When gaseous In(NMe2)3 (name: tris(dimethylamido)indium) is calculated with binary-encounter-Bethe (BEB) theory on Hartree-Fock orbitals with an ωB97M-V threshold (remark: not checked against measurements), the maximum total electron-impact ionization cross section is 27.8 Å² and the incident electron energy at maximum ionization cross section is 76 eV.
We ran ωB97M-V without VV10//ωB97X-D3(BJ) on gaseous CdCl2 (name: cadmium dichloride) and found that its dipole moment is 0.00 D.